{"formula": "orthorhombic RbAg2Cl3", "sg": "Immm", "xc": "GAM", "electron effective mass m* [m_e]": 0.39}
{"formula": "HfSnGe2O8", "sg": "P2/m", "xc": "AM05", "electron effective mass m* [m_e]": 0.28}
{"formula": "tetragonal ordered Cs0.5Rb1.5Se", "sg": "P-4m2", "xc": "LDA", "electron effective mass m* [m_e]": 0.32}
{"formula": "monoclinic Al2SiGeTe6", "sg": "Cm", "xc": "LDA", "electron effective mass m* [m_e]": 0.37}
{"formula": "monoclinic Sc3AsS2Se4", "sg": "Cm", "xc": "BEEF-vdW", "electron effective mass m* [m_e]": 0.88}
{"formula": "Cs4Ag2CuAuTe4", "sg": "Imm2", "xc": "r²SCAN", "electron effective mass m* [m_e]": 0.05}
{"formula": "tetragonal LaYGeMoO8", "sg": "I-4", "xc": "vdW-DF-cx", "remark": "doubtful", "electron effective mass m* [m_e]": 2.65}
{"formula": "monoclinic SnGe2Si6C", "sg": "Cm", "xc": "GFN1-xTB (tight binding)", "remark": "doubtful: the gap is so narrow that the bands may be inverted", "electron effective mass m* [m_e]": 0.51}
{"formula": "monoclinic Ba2Ag2Cd2S5", "sg": "C2/m", "xc": "r²SCAN", "electron effective mass m* [m_e]": 0.26}
{"formula": "trigonal Ba2BO3Br", "sg": "P-3m1", "xc": "PBEsol", "electron effective mass m* [m_e]": 0.46}
{"formula": "hexagonal SnBeSeTe", "sg": "P63mc", "xc": "HSE06", "electron effective mass m* [m_e]": 0.42}
{"formula": "orthorhombic Rb2NbSeBr3F2", "sg": "Fmm2", "xc": "r²SCAN", "electron effective mass m* [m_e]": 1.92}